DFT results

formula, space group, method, average DOS within approximately ±0.4 eV of the Fermi level [states/eV per atom]
AlB2-type YB2, P6/mmm, optB88-vdW, 0.336
AlPd2Hf, I4/mmm, LDA, 0.544